When initially bare monoclinic HfO2(-111), after adsorbing 10.7 HF per nm² (1.31 nm² cell) is calculated with r2SCAN+rVV10 (remark: a rebuilt layer, which a real surface needn't reach; from a provisional projection), the mean ICOHP of the intact back bonds to Hf before the modification (surface O bonded to 1 H of the added atoms) is -5.29 eV and the mean ICOHP of the intact back bonds to Hf after the modification (surface O bonded to 1 H of the added atoms) is -4.07 eV.